r2SCAN meta-GGA predicts that Cu diffusion along the coincidence interface of Ru(0001) with Ti(0001) (matched at 16:13 surface cells, rotated by 13.9°, Ti strained by 2.2% and 2.2%) (remark: this method missed its lab check; an idealized interface) has an energy of substitutional Cu relative to the lowest-energy Cu configuration there of 0.00 eV. DFT (PBEsol) gives Cu interface diffusion at the Ru(0001) ∥ TiN(111) CSL interface (Ti termination) (coincidence-site match of 16:13 surface cells, θ = 13.9°, TiN strain 0.3%, 0.3%) (remark: the same calculation in r2SCAN missed its lab check; an idealized interface) an energy of substitutional Cu relative to the lowest-energy Cu configuration there of 0.00 eV and an energy difference between the substitutional Cu–vacancy pair on Ru sites and the most stable state of Cu there of 1.70 eV. DFT (PBEsol) gives copper grain-boundary diffusion along the CSL Σ5 (210)[001] symmetric tilt boundary in face-centred cubic iridium (remark: the same calculation in r2SCAN missed its lab check) an energy of substitutional Cu relative to the lowest-energy Cu configuration there of 0.00 eV, an energy difference between the substitutional Cu–vacancy pair on Ir sites and the most stable state of Cu there of 1.25 eV and an excess energy of interstitial or interstitialcy Cu over the most favorable Cu state there of 0.43 eV.